Calculations on a short-circuited Ir(110)/HfO2(001)/Ir(110) capacitor with a monoclinic (P21/c) film (8 cation monolayers, lattice of the polar phase, twofold axis a pointing along the polar phase's long axis, fcc Ir pseudomorphically strained to the film, abrupt interfaces, one domain) with LDA on r2SCAN+rVV10 geometries (remark: not checked against measurements) yield an energy relative to the same capacitor with a polar film of -31 meV per formula unit and a part of the energy relative to the polar capacitor that comes from the two interfaces and the field of 0.14 J/m².
Calculations on a shorted capacitor of tetragonal (P42/nmc) Hf0.5Zr0.5O2 (100) between O-ended IrO2(100) electrodes (8 cation planes thick, ordered alloy, clamped to the polar phase's lattice, pseudocubic indices, fourfold axis in the plane along the polar phase's long axis, rutile IrO2 strained to fit the film, abrupt single-domain model) with PBEsol with a finer k-mesh on r2SCAN+rVV10 geometries (remark: not checked against measurements; an electrode reconstructed; the reference film became distorted at an interface) yield an energy relative to the same capacitor with a polar film of -16 meV per formula unit.